First-principles data

interstitial O near the interface of Al2O3 on cation-terminated In0.5Ga0.5As(001), 9.0 Å into the In0.5Ga0.5As from interface 2, the lower cation-terminated (001) face of In0.5Ga0.5As against Al2O3, bonded to 1 As + 1 Ga at charge 0, bonded to 2 Ga + 2 In at charge -2 / TASK (remark: one site in one model; shallow levels aren't counted) / q (E_VBM ≤ EF ≤ E_CBM, In0.5Ga0.5As): 0.00 e